{"formula": "H diffusion along the symmetrical [1-10] tilt boundary (Σ = 3, (111) boundary plane) in body-centred cubic Mo", "xc": "r²SCAN", "remark": "this method missed its lab check", "excess energy of H on a substitutional site over the most favorable H configuration there [eV]": 1.03, "ΔE(H_i) relative to the most stable H state there [eV]": 0.00}
{"formula": "H diffusion along the (10-11)[1-210] symmetric tilt grain boundary in hcp Ru", "xc": "GGA-PBEsol", "remark": "the same calculation in r2SCAN missed its lab check", "excess energy of H on a substitutional site over the most favorable H configuration there [eV]": 1.74, "ΔE(H_i) relative to the most stable H state there [eV]": 0.00}
{"formula": "GB diffusion of H in the Σ5 (310)[001] symmetric tilt GB of fcc Rh", "xc": "GGA-PBEsol", "remark": "the same calculation in r2SCAN missed its lab check", "excess energy of H on a substitutional site over the most favorable H configuration there [eV]": 1.33, "ΔE(H_i) relative to the most stable H state there [eV]": 0.00}